Calculated properties

Task: estimate the r2SCAN meta-GGA result for SnGeN2 [Ima2].
Answer: conduction-band effective mass 0.27 m0

Task: estimate the DFT-LDA result for Cs2KMoBrCl5 [I4mm].
Answer: conduction-band effective mass 1.90 m0

Task: estimate the TASK result for a sheet of W2S3Te [P2/m] (3 layers).
Answer: conduction-band effective mass 0.52 m0

Task: estimate the DFT (PBEsol) result for AsIr₂SbTe₂ [P2₁, #4].
Answer: conduction-band effective mass 0.66 m0